Relaxed structures from a DFT study of interstitial H near the interface of HfO2/SiO2 on Si(001)

They can include metastable forms and reference structures, such as a clean host or a free molecule. Learned potentials proposed many of the starting structures, and made any amorphous part.

A periodic cell (H5Hf33O130Si122, charge -1), relaxed in r2SCAN:
290
Lattice="10.8885 0 0 0 10.8885 0 1.0762 -0.3654 37.9438" pbc="T T T"
O 2.874 2.72 0.18
O 8.33 8.102 0.22
Si 4.059 3.839 0.294
Si 9.482 9.25 0.251
Si 1.61 1.72 0.429
Si 2.017 7.024 0.376
Si 4.117 9.369 0.421
Si 7.536 1.774 0.541
Si 7.216 6.955 0.5
Si 9.201 3.565 0.604
Si 0.258 8.129 1.541
Si 2.842 0.035 1.62
Si 5.701 2.755 1.645
Si 8.505 0.005 1.706
Si 3.048 5.448 1.726
Si 5.648 8.18 1.748
Si 8.323 5.366 1.801
Si 0.115 2.751 1.863
Si 4.29 1.363 2.977
Si 9.799 6.78 2.999
Si 1.541 9.514 3.002
Si 7.051 9.563 3.044
Si 1.576 4.146 3.075
Si 4.355 6.792 3.135
Si 9.793 1.28 3.197
Si 6.941 4.082 3.159
Si 5.644 0.012 4.388
Si 2.943 2.724 4.378
Si 8.36 2.691 4.448
Si 0.227 5.477 4.446
Si 2.923 8.176 4.393
Si 8.416 8.153 4.37
Si 5.657 5.45 4.535
Si 0.267 10.821 4.496
Si 6.99 1.35 5.791
Si 1.617 1.359 5.792
Si 4.26 4.069 5.807
Si 9.744 4.079 5.782
Si 1.577 6.833 5.791
Si 7.068 6.822 5.807
Si 4.296 9.531 5.769
Si 9.743 9.485 5.801
Si 8.369 -0.017 7.123
Si 0.223 2.714 7.139
Si 5.643 2.718 7.147
Si 2.917 5.458 7.144
Si 5.67 8.176 7.144
Si 2.959 0.006 7.167
Si 8.401 5.437 7.17
Si 0.212 8.147 7.172
Si 9.723 1.349 8.486
Si 4.318 1.371 8.534
Si 1.567 4.103 8.503
Si 7.005 4.072 8.508
Si 4.3 6.798 8.502
Si 9.748 6.796 8.548
Si 1.575 9.518 8.508
Si 7.032 9.534 8.515
Si 11.061 -0.033 9.844
Si 5.696 0.016 9.879
Si 8.352 2.696 9.863
Si 2.957 2.773 9.853
Si 5.652 5.435 9.874
Si 11.1 5.43 9.898
Si 2.953 8.169 9.867
Si 8.371 8.165 9.892
Si 1.562 1.37 11.094
Si 9.684 4.072 11.213
Si 1.585 6.81 11.231
Si 6.99 6.805 11.24
Si 4.351 9.531 11.21
Si 7.028 1.349 11.301
Si 4.318 4.096 11.289
Si 9.709 9.525 11.284
Si 2.964 0.074 12.426
Si 11.058 2.644 12.456
Si 8.337 5.448 12.595
Si 2.964 5.508 12.622
Si 5.676 8.179 12.642
Si 11.11 8.16 12.599
Si 8.329 -0.049 12.712
Si 5.678 2.72 12.675
Si 1.528 4.033 13.73
Si 1.662 9.597 13.774
Si 4.278 1.305 13.952
Si 9.777 1.314 13.954
Si 9.729 6.803 13.952
Si 7.006 4.114 14.054
Si 4.246 6.926 14.059
Si 6.997 9.472 14.17
Si 2.621 2.51 15.089
Si 10.936 5.171 15.096
Si 0.548 0.171 15.194
Si 8.716 2.954 15.22
Si 5.833 5.768 15.322
Si 3.273 8.776 15.259
Si 5.096 10.396 15.264
Si 8.235 7.838 15.479
O 1.562 1.38 15.614
O 9.842 4.068 15.69
O 7.053 6.755 15.783
H 0.848 5.801 16.167
O 3.038 3.313 16.433
O 8.159 2.18 16.544
O 11.2 10.252 16.6
H 5.38 -0.056 16.661
O 5.046 5.433 16.705
O 2.494 8.672 16.727
O 8.911 8.116 16.95
Si 1.284 9.375 17.589
O 6.453 3.609 17.832
Si 7.815 2.751 18.029
Si 2.558 3.378 17.984
O 10.014 5.924 17.954
O 1.034 3.979 18.073
Si 5.271 4.679 18.115
Si 9.776 7.511 18.204
O 11.22 8.243 18.24
O 9.189 3.497 18.502
O 2.645 1.903 18.609
O 3.795 4.223 18.638
Si 10.473 4.515 18.649
O 1.954 10.274 18.749
O 7.348 1.582 19.01
O 5.899 5.62 19.263
Si 2.051 0.777 19.601
O 8.982 7.74 19.618
O 11.431 1.283 19.938
O 6.596 10.128 19.976
O 10.694 4.793 20.206
Si 7.48 0.587 20.273
O 9.083 0.296 20.365
Si 6.331 5.26 20.788
O 2.915 0.621 20.942
O 7.776 4.602 21.036
Si 10.313 1.062 21.063
Si 9.18 8.028 21.215
Hf 5.946 8.883 21.344
O 5.237 4.228 21.424
O 6.331 6.74 21.467
O 10.358 8.996 21.524
O 3.204 5.808 21.643
O 7.076 1.217 21.687
Hf 9.656 4.475 21.806
O 4.09 8.288 21.806
O 9.94 2.452 21.867
O 7.836 8.62 22.022
O 9.31 6.626 22.085
O 1.508 7.757 22.133
O 2.835 3.195 22.202
Si 3.857 4.435 22.213
Si 2.974 7.245 22.337
O 10.896 0.309 22.373
O 5.303 10.366 22.591
Hf 3.188 1.109 22.872
O 11.223 4.763 23.102
Hf 0.655 9.304 23.105
Hf 7.524 6.7 23.298
O 2.546 10.012 23.333
Hf 6.51 0.913 23.584
O 4.915 2.072 23.583
O 1.54 1.823 23.71
O 6.399 5.112 23.797
O 3.786 4.707 23.853
O 8.789 4.884 23.885
Hf 10.393 1.564 24.015
O 8.361 2.027 24.032
O 3.298 7.282 24.012
O 5.821 7.688 23.998
Hf 4.389 9.263 24.147
Hf 1.825 3.836 24.164
Hf 10.369 6.066 24.62
O 11.372 7.891 24.61
O 8.657 7.485 24.748
O 10.634 10.629 24.776
O 6.203 10.172 24.888
Hf 7.434 3.663 24.964
Hf 4.975 6.018 25
O 3.739 0.435 25.091
O 10.999 3.082 25.292
O 1.339 5.532 25.3
O 6.523 1.722 25.596
O 2.708 3.048 25.901
O 5.55 4.136 25.871
Hf 2.038 7.34 25.921
O 3.675 8.779 26.008
Hf 4.585 2.307 26.066
O 6.629 6.317 26.332
O 9.751 6.015 26.488
O 8.565 9.769 26.501
O 3.661 6.15 26.567
Hf 8.272 7.596 26.771
Hf 10.479 10.376 26.831
Hf 6.757 10.62 26.774
O 1.451 0.78 26.855
O 7.965 3.755 26.853
O 1.294 9.098 26.889
Hf 3.011 10.479 26.883
O 9.934 1.428 27.062
Hf 0.977 2.723 27.179
O 4.77 0.656 27.413
O 6.465 8.794 27.604
Hf 6.467 4.882 27.843
O 1.346 6.609 27.8
O 5.075 3.176 28.044
O 9.939 8.015 27.965
O 7.354 1.053 28.202
O 10.402 3.924 28.154
Hf 8.873 2.52 28.34
O 2.29 3.869 28.34
O 8.07 6.104 28.455
Hf 3.111 5.777 28.554
Hf 10.069 5.911 28.59
O 5.171 6.266 28.847
O 2.768 9.857 28.865
O 10.685 10.309 28.9
Hf 0.934 8.48 28.969
Hf 5.693 1.693 29.269
O 0.983 1.895 29.344
H 2.813 7.534 29.342
O 7.272 3.448 29.403
Hf 5.702 8.236 29.401
O 5.436 10.451 29.741
O 3.772 1.506 29.937
O 11.042 6.967 30.111
O 9.313 1.882 30.231
Hf 2.422 2.994 30.195
O 2.969 5.082 30.42
O 7.319 8.102 30.378
Hf 10.941 0.509 30.562
Hf 3.59 10.365 30.552
O 9.553 4.626 30.76
O 1.016 9.354 30.893
O 4.449 8.5 30.976
O 5.869 2.499 31.264
Hf 7.954 3.268 31.362
O 1.973 0.854 31.631
O 1.091 3.683 31.65
Si 7.713 8.39 31.92
Si 10.606 4.489 31.957
O 3.519 3.367 32.121
O 7.093 4.931 32.095
Hf 11.183 7.868 32.102
O 9.188 7.865 32.18
O 9.918 0.081 32.252
O 2.414 7.204 32.291
O 7.489 9.956 32.251
Si 4.854 2.587 32.534
Hf 2.531 5.177 32.47
O 7.864 1.716 32.6
O 11.261 5.811 32.61
O 6.541 7.596 32.811
O 3.207 9.832 32.768
Si 8.438 0.243 32.876
O 4.282 1.108 32.934
Si 2.761 0.475 33.022
O 4.748 5.948 32.977
Hf 4.064 7.956 32.987
O 9.821 3.587 33.098
Si 6.396 5.94 33.111
O 5.469 3.303 33.872
O 11.203 8.691 33.929
O 1.931 0.79 34.34
O 2.448 5.18 34.444
O 8.271 0.057 34.508
O 7.196 5.807 34.534
Si 10.013 3.434 34.742
O 3.425 7.607 34.865
O 11.534 2.891 35.124
O 8.824 2.49 35.27
O 9.649 4.895 35.325
O 9.263 7.447 35.264
O 3.514 2.525 35.376
Si 5.141 2.782 35.388
Si 10.765 8.114 35.353
Si 7.842 1.222 35.538
O 6.229 1.557 35.546
Si 1.977 1.958 35.465
Si 8.494 6.04 35.486
Si 2.449 6.437 35.452
O 11.828 6.962 35.758
O 5.463 3.786 36.643
O 10.81 9.202 36.604
O 1.878 1.257 36.932
O 2.868 5.86 36.926
O 8.193 0.747 37.043
O 7.868 5.98 36.993
H 10.782 3.644 37.235
H 5.842 9.578 37.157
O 4.111 7.866 37.901

A periodic cell (H5Hf33O130Si122, charge +1), relaxed in r2SCAN:
290
Lattice="10.8885 0 0 0 10.8885 0 1.0762 -0.3654 37.9438" pbc="T T T"
O 2.84 2.741 0.102
O 8.315 8.115 0.16
Si 4.019 3.866 0.265
Si 9.446 9.283 0.261
Si 1.588 1.741 0.417
Si 1.994 7.074 0.407
Si 4.096 9.402 0.412
Si 7.191 6.985 0.489
Si 7.488 1.812 0.563
Si 9.168 3.587 0.594
Si 0.228 8.172 1.549
Si 2.823 0.066 1.611
Si 5.659 2.801 1.645
Si 8.468 0.034 1.705
Si 3.027 5.472 1.717
Si 5.628 8.211 1.734
Si 0.094 2.78 1.841
Si 8.301 5.398 1.785
Si 4.264 1.396 2.972
Si 9.774 6.808 2.994
Si 1.524 9.551 2.999
Si 7.026 9.586 3.042
Si 1.553 4.17 3.064
Si 4.341 6.816 3.123
Si 9.776 1.308 3.182
Si 6.918 4.12 3.15
Si 5.623 0.043 4.378
Si 8.342 2.72 4.43
Si 2.921 2.753 4.373
Si 0.209 5.505 4.434
Si 2.908 8.202 4.379
Si 8.396 8.181 4.366
Si 0.249 -0.033 4.489
Si 5.643 5.482 4.531
Si 1.601 1.388 5.786
Si 6.978 1.378 5.776
Si 4.247 4.095 5.796
Si 9.728 4.105 5.768
Si 1.565 6.859 5.777
Si 7.054 6.851 5.803
Si 9.73 9.512 5.79
Si 4.28 9.556 5.758
Si 8.358 0.012 7.109
Si 0.209 2.744 7.128
Si 5.633 2.744 7.133
Si 2.907 5.486 7.13
Si 5.658 8.206 7.134
Si 2.947 0.031 7.155
Si 8.39 5.463 7.159
Si 0.203 8.174 7.158
Si 4.313 1.392 8.519
Si 9.714 1.374 8.472
Si 1.559 4.129 8.488
Si 6.997 4.096 8.494
Si 4.292 6.823 8.489
Si 9.743 6.821 8.533
Si 1.568 9.541 8.496
Si 7.025 9.561 8.501
Si 11.055 -0.008 9.827
Si 8.345 2.721 9.848
Si 2.954 2.798 9.832
Si 5.692 0.038 9.867
Si 5.647 5.46 9.859
Si 11.098 5.458 9.883
Si 2.949 8.193 9.855
Si 8.367 8.191 9.875
Si 1.563 1.392 11.07
Si 9.684 4.097 11.192
Si 1.584 6.834 11.219
Si 6.989 6.83 11.221
Si 4.353 9.548 11.197
Si 7.027 1.371 11.286
Si 4.317 4.117 11.27
Si 9.705 9.55 11.267
Si 2.967 0.098 12.401
Si 11.062 2.668 12.428
Si 2.965 5.526 12.604
Si 8.342 5.476 12.573
Si 5.681 8.194 12.633
Si 11.11 8.188 12.581
Si 8.33 -0.025 12.698
Si 5.678 2.741 12.657
Si 1.53 4.051 13.709
Si 1.671 9.62 13.75
Si 4.282 1.321 13.931
Si 9.791 1.337 13.927
Si 9.736 6.828 13.936
Si 7.018 4.133 14.025
Si 4.256 6.926 14.048
Si 7.003 9.496 14.16
Si 2.627 2.527 15.061
Si 10.942 5.194 15.074
Si 0.564 0.199 15.169
Si 8.737 2.984 15.182
Si 3.282 8.779 15.22
Si 5.093 10.411 15.246
Si 5.857 5.775 15.309
Si 8.24 7.858 15.462
O 1.572 1.405 15.627
O 9.85 4.097 15.694
O 7.061 6.777 15.778
H 0.847 5.821 16.157
O 3.069 3.354 16.396
O 8.18 2.204 16.512
H 5.363 -0.044 16.649
O 11.2 10.258 16.571
O 5.125 5.408 16.723
O 2.489 8.648 16.689
O 8.908 8.11 16.959
Si 1.285 9.363 17.529
Si 2.601 3.396 17.939
O 6.476 3.547 17.926
Si 7.868 2.723 18.006
O 10.032 5.922 17.99
O 1.074 3.981 18.074
Si 5.316 4.653 18.123
Si 9.79 7.513 18.187
O 11.225 8.256 18.238
O 2.699 1.907 18.545
O 9.228 3.478 18.516
O 3.828 4.222 18.642
Si 10.508 4.502 18.629
O 1.971 10.261 18.695
O 7.479 1.496 18.963
O 5.948 5.582 19.3
Si 2.082 0.773 19.492
O 9.014 7.738 19.636
O 0.585 1.306 19.87
O 6.699 10.069 19.982
Si 7.56 0.548 20.245
O 10.739 4.755 20.208
O 9.154 0.257 20.455
Si 6.393 5.184 20.802
O 2.946 0.6 20.851
Si 10.422 1.043 21.038
O 7.841 4.544 21.1
Si 9.211 7.99 21.223
Hf 6.019 8.788 21.287
O 5.298 4.145 21.442
O 6.38 6.651 21.523
O 7.094 1.217 21.637
O 10.364 8.968 21.604
O 3.268 5.759 21.668
Hf 9.739 4.472 21.806
O 10.054 2.419 21.9
O 4.169 8.235 21.913
O 9.35 6.585 22.092
O 1.565 7.703 22.148
O 7.863 8.554 22.056
O 2.845 3.153 22.165
Si 3.9 4.362 22.185
O 11.108 0.298 22.314
Si 3.027 7.185 22.371
O 5.428 10.26 22.565
Hf 3.142 1.037 22.753
O 11.305 4.822 23.146
Hf 0.71 9.243 23.112
Hf 7.599 6.623 23.319
O 2.607 9.963 23.286
Hf 6.589 0.845 23.509
O 4.9 1.939 23.559
O 1.614 1.823 23.756
O 6.486 4.991 23.836
Hf 10.453 1.549 23.926
O 3.862 4.587 23.851
O 8.425 1.973 24.008
O 8.873 4.856 23.957
O 3.354 7.198 24.051
O 5.896 7.595 24.056
Hf 4.461 9.185 24.109
Hf 1.859 3.838 24.164
Hf 10.433 6.028 24.729
O 11.462 7.832 24.653
O 10.639 10.61 24.713
O 8.726 7.432 24.802
O 6.243 10.138 24.881
Hf 7.524 3.591 25.014
Hf 5.068 5.913 24.974
O 3.734 0.328 25.073
O 11.004 3.081 25.25
O 6.581 1.667 25.529
O 1.382 5.484 25.47
Hf 4.543 2.194 25.685
O 2.724 3.034 25.918
O 5.603 4.001 25.963
Hf 2.155 7.335 25.978
O 3.721 8.77 26.025
O 6.698 6.277 26.357
O 3.758 5.997 26.485
O 8.636 9.732 26.541
O 9.796 5.993 26.62
Hf 6.86 -0.255 26.729
Hf 8.313 7.558 26.797
Hf 10.545 10.441 26.765
O 1.47 0.784 26.852
O 8.011 3.748 26.912
O 1.277 9.121 26.862
Hf 3.042 10.479 26.9
O 9.93 1.459 27.017
Hf 0.938 2.722 27.126
O 4.677 0.931 27.358
O 6.473 8.845 27.562
Hf 6.538 4.897 27.905
O 1.992 6.914 28.032
O 9.976 7.883 28.106
O 7.257 1.127 28.182
O 10.394 3.897 28.203
Hf 8.875 2.474 28.379
O 2.226 3.789 28.364
Hf 3.443 5.449 28.381
O 4.878 3.733 28.52
O 8.027 6.147 28.575
Hf 9.961 5.824 28.768
O 10.617 10.306 28.849
O 5.204 6.402 28.857
O 2.776 9.718 28.87
Hf 0.854 8.493 28.956
Hf 5.582 1.858 29.2
O 0.879 1.836 29.352
O 7.304 3.456 29.4
Hf 5.729 8.354 29.384
O 5.39 10.524 29.681
O 3.69 1.518 29.886
O 11.231 6.826 30.101
Hf 2.276 2.923 30.187
H 1.76 5.941 30.207
O 9.26 1.853 30.273
O 2.603 5.408 30.332
O 7.349 8.223 30.347
Hf 3.584 10.379 30.531
Hf 10.853 0.439 30.581
O 9.572 4.646 30.757
O 4.389 8.496 30.909
O 0.892 9.325 30.875
O 5.873 2.451 31.224
Hf 7.937 3.227 31.403
O 1.88 0.854 31.589
O 1.096 3.694 31.718
O 3.609 3.558 31.849
Si 7.699 8.392 31.916
Si 10.594 4.496 31.997
O 7.031 4.902 32.062
O 9.169 7.816 32.125
Hf 11.156 7.87 32.179
O 9.857 0.051 32.275
O 2.39 7.231 32.328
O 7.449 9.929 32.327
Si 4.815 2.66 32.45
O 7.817 1.695 32.63
Hf 2.55 5.211 32.566
O 11.244 5.818 32.651
O 6.495 7.571 32.734
O 3.205 9.879 32.709
O 4.14 1.229 32.829
Si 8.392 0.227 32.939
Si 2.68 0.502 32.99
O 4.695 5.963 32.95
Hf 4.059 7.995 32.994
O 9.75 3.588 33.075
Si 6.358 5.924 33.088
O 5.371 3.352 33.814
O 11.149 8.749 33.93
O 1.861 0.782 34.311
O 2.429 5.212 34.481
O 7.168 5.826 34.495
O 8.239 0.063 34.557
Si 9.954 3.441 34.749
O 3.416 7.632 34.838
O 11.482 2.893 35.072
O 8.751 2.515 35.249
O 9.228 7.473 35.215
O 3.443 2.542 35.292
O 9.613 4.923 35.277
Si 5.071 2.807 35.352
Si 10.713 8.163 35.372
O 6.16 1.58 35.457
Si 1.919 1.953 35.454
Si 8.458 6.066 35.476
Si 2.425 6.492 35.491
Si 7.771 1.249 35.558
O 11.799 7.012 35.707
O 5.408 3.811 36.589
O 10.775 9.246 36.599
O 1.845 1.258 36.907
O 2.83 5.915 36.941
O 7.833 6.01 36.967
O 8.093 0.803 37.061
H 5.813 9.602 37.136
H 10.72 3.641 37.203
O 4.086 7.902 37.88

A periodic cell (H5Hf33O130Si122, charge +1), relaxed in r2SCAN:
290
Lattice="10.8885 0 0 0 10.8885 0 1.0762 -0.3654 37.9438" pbc="T T T"
O 2.856 2.731 0.098
O 8.319 8.112 0.165
Si 4.023 3.867 0.268
Si 9.451 9.278 0.271
Si 1.599 1.735 0.412
Si 1.986 7.047 0.392
Si 4.091 9.378 0.4
Si 7.206 6.969 0.486
Si 7.497 1.818 0.552
Si 9.179 3.586 0.587
Si 0.232 8.157 1.547
Si 2.827 0.051 1.601
Si 5.665 2.796 1.64
Si 8.464 0.032 1.698
Si 3.022 5.461 1.718
Si 5.629 8.194 1.722
Si 0.1 2.771 1.835
Si 8.31 5.388 1.79
Si 4.268 1.384 2.963
Si 9.779 6.799 2.997
Si 1.528 9.539 2.994
Si 7.024 9.576 3.033
Si 6.923 4.111 3.15
Si 1.553 4.158 3.066
Si 4.341 6.808 3.117
Si 9.776 1.302 3.176
Si 5.624 0.032 4.373
Si 2.924 2.74 4.368
Si 8.345 2.711 4.429
Si 0.211 5.494 4.436
Si 2.911 8.194 4.377
Si 8.396 8.174 4.361
Si 0.249 -0.043 4.482
Si 5.643 5.474 4.527
Si 1.601 1.376 5.781
Si 6.979 1.366 5.772
Si 4.248 4.085 5.793
Si 9.729 4.095 5.768
Si 1.568 6.85 5.776
Si 7.054 6.843 5.799
Si 4.282 9.548 5.756
Si 9.731 9.504 5.786
Si 8.359 0.001 7.107
Si 0.211 2.733 7.126
Si 5.635 2.733 7.13
Si 2.909 5.475 7.128
Si 5.659 8.197 7.133
Si 2.947 0.021 7.153
Si 8.39 5.455 7.157
Si 0.203 8.164 7.155
Si 4.313 1.382 8.517
Si 9.715 1.364 8.471
Si 1.561 4.119 8.487
Si 6.997 4.086 8.492
Si 4.293 6.812 8.488
Si 9.743 6.812 8.531
Si 1.568 9.531 8.494
Si 7.026 9.551 8.5
Si 11.055 -0.018 9.826
Si 8.346 2.711 9.847
Si 2.955 2.787 9.832
Si 5.692 0.028 9.865
Si 5.648 5.449 9.858
Si 11.098 5.447 9.881
Si 2.949 8.182 9.854
Si 8.367 8.181 9.874
Si 1.563 1.382 11.07
Si 9.684 4.087 11.192
Si 1.584 6.823 11.218
Si 6.99 6.819 11.222
Si 4.353 9.537 11.196
Si 7.027 1.361 11.285
Si 4.317 4.107 11.27
Si 9.706 9.539 11.266
Si 2.967 0.087 12.402
Si 11.062 2.658 12.429
Si 2.965 5.516 12.605
Si 8.342 5.465 12.575
Si 5.681 8.183 12.633
Si 11.11 8.177 12.581
Si 8.33 -0.036 12.697
Si 5.678 2.731 12.657
Si 1.529 4.041 13.71
Si 1.671 9.608 13.751
Si 4.282 1.312 13.931
Si 9.79 1.326 13.927
Si 9.735 6.817 13.938
Si 7.018 4.121 14.028
Si 4.256 6.916 14.05
Si 7.003 9.485 14.159
Si 2.625 2.516 15.062
Si 10.941 5.182 15.076
Si 0.563 0.188 15.168
Si 8.736 2.97 15.187
Si 3.284 8.771 15.222
Si 5.095 10.402 15.245
Si 5.857 5.764 15.311
Si 8.24 7.848 15.464
O 1.571 1.394 15.625
O 9.849 4.084 15.696
O 7.06 6.766 15.78
H 0.844 5.808 16.159
O 3.063 3.339 16.4
O 8.183 2.188 16.517
H 5.365 -0.053 16.648
O 11.201 10.249 16.573
O 5.124 5.395 16.724
O 2.494 8.647 16.694
O 8.908 8.102 16.961
Si 1.287 9.357 17.533
Si 2.594 3.384 17.943
O 6.467 3.523 17.92
Si 7.865 2.711 18.009
O 10.031 5.915 17.995
O 1.068 3.973 18.078
Si 5.311 4.634 18.122
Si 9.792 7.507 18.189
O 11.229 8.246 18.236
O 9.22 3.476 18.517
O 2.688 1.898 18.555
O 3.822 4.21 18.643
Si 10.503 4.494 18.633
O 1.965 10.254 18.704
O 7.487 1.491 18.98
O 5.946 5.556 19.302
Si 2.073 0.765 19.505
O 9.022 7.739 19.639
O 0.573 1.296 19.881
O 6.695 10.07 19.995
O 10.73 4.74 20.213
Si 7.554 0.548 20.267
O 9.145 0.254 20.494
Si 6.374 5.165 20.81
O 2.936 0.593 20.864
Si 10.422 1.039 21.061
O 7.824 4.528 21.115
Si 9.208 7.985 21.228
Hf 6.008 8.778 21.286
O 5.271 4.133 21.447
O 6.364 6.638 21.518
O 10.347 8.975 21.626
O 7.076 1.22 21.654
O 3.247 5.745 21.682
Hf 9.726 4.462 21.81
O 10.048 2.413 21.923
O 4.155 8.225 21.907
O 9.349 6.574 22.089
O 7.851 8.536 22.052
O 2.818 3.137 22.173
Si 3.873 4.344 22.195
O 1.552 7.701 22.15
O 11.131 0.309 22.334
Si 3.012 7.177 22.371
O 5.436 10.241 22.576
Hf 3.119 1.041 22.769
Hf 0.705 9.242 23.123
O 11.291 4.789 23.165
Hf 7.582 6.611 23.309
O 2.606 9.956 23.297
Hf 6.573 0.839 23.527
O 4.883 1.93 23.573
O 1.617 1.827 23.815
O 6.459 4.984 23.814
O 3.837 4.563 23.867
Hf 10.45 1.554 23.955
O 8.413 1.965 24.028
O 8.853 4.854 23.951
O 3.343 7.187 24.05
O 5.884 7.592 24.048
Hf 4.451 9.171 24.108
Hf 1.84 3.84 24.212
Hf 10.417 6.032 24.72
O 11.456 7.832 24.656
O 10.633 10.611 24.724
O 8.728 7.446 24.767
O 6.196 10.14 24.91
Hf 7.504 3.595 25.003
Hf 5.046 5.909 24.97
O 3.694 0.354 25.091
O 11.001 3.071 25.303
O 6.555 1.666 25.547
O 1.37 5.488 25.473
Hf 4.524 2.193 25.711
O 5.587 4.006 25.947
O 2.712 3.073 26.028
Hf 2.138 7.335 25.987
O 3.71 8.771 26.021
O 6.709 6.255 26.3
O 3.759 6.025 26.507
O 8.602 9.777 26.504
O 9.771 5.967 26.591
Hf 8.298 7.576 26.754
Hf 10.519 10.425 26.773
Hf 6.818 10.629 26.756
O 1.449 0.783 26.873
O 8.003 3.741 26.898
O 1.269 9.126 26.855
Hf 3.015 10.472 26.896
O 9.928 1.453 27.047
Hf 0.933 2.722 27.185
O 4.672 0.911 27.375
O 6.525 8.785 27.546
Hf 6.517 4.909 27.867
O 1.894 6.862 28.02
O 9.971 7.915 27.992
O 7.241 1.13 28.204
O 10.39 3.901 28.22
Hf 8.861 2.491 28.37
Hf 3.385 5.446 28.406
O 4.87 3.678 28.46
O 8.013 6.173 28.534
O 2.196 3.82 28.596
Hf 9.949 5.86 28.738
O 5.227 6.366 28.783
O 2.746 9.664 28.852
O 10.548 10.273 28.868
Hf 11.706 8.49 28.963
Hf 5.582 1.906 29.181
O 0.859 1.751 29.326
O 7.282 3.479 29.389
Hf 5.798 8.274 29.366
O 5.405 10.361 29.63
O 3.744 1.407 29.924
O 11.045 6.949 30.121
O 9.251 1.882 30.273
Hf 2.258 2.714 30.272
O 3.095 5.854 30.416
O 7.38 8.17 30.397
Hf 3.628 10.256 30.488
Hf 10.798 0.411 30.583
H 3.488 6.74 30.57
O 9.51 4.705 30.731
O 4.359 8.339 30.862
O 0.924 9.375 30.883
O 5.848 2.512 31.217
Hf 7.919 3.271 31.385
O 1.114 3.901 31.515
O 1.822 0.938 31.636
O 3.552 3.569 31.846
Si 10.575 4.585 31.93
Si 7.673 8.429 31.963
O 7.027 4.948 32.067
O 9.14 7.897 32.243
Hf 11.127 7.93 32.183
O 9.794 0.028 32.261
O 7.365 9.98 32.297
O 2.364 7.333 32.422
Si 4.799 2.721 32.452
Hf 2.512 5.297 32.478
O 7.802 1.738 32.616
O 11.21 5.883 32.643
O 3.272 9.922 32.649
O 6.471 7.62 32.794
Si 8.334 0.254 32.921
O 4.146 1.291 32.857
Si 2.709 0.532 32.976
O 9.832 3.592 33.012
O 4.693 6.006 32.963
Si 6.352 5.956 33.107
Hf 4.072 8.022 33.074
O 5.36 3.42 33.81
O 11.157 8.797 33.948
O 1.912 0.753 34.324
O 2.439 5.252 34.41
O 8.194 0.077 34.536
O 7.178 5.843 34.502
Si 9.995 3.448 34.695
O 3.446 7.646 34.893
O 11.514 2.888 35.037
O 8.79 2.518 35.188
O 9.637 4.927 35.222
O 9.246 7.48 35.23
O 3.452 2.567 35.297
Si 5.073 2.853 35.346
O 6.175 1.638 35.437
Si 1.942 1.948 35.446
Si 10.727 8.181 35.375
Si 7.779 1.285 35.534
Si 8.485 6.067 35.467
Si 2.428 6.482 35.476
O 11.813 7.024 35.694
O 5.404 3.841 36.596
O 10.788 9.25 36.614
O 1.855 1.261 36.902
O 2.819 5.883 36.924
O 8.107 0.842 37.035
O 7.877 5.977 36.964
H 5.804 9.576 37.12
H 10.72 3.641 37.19
O 4.082 7.874 37.87
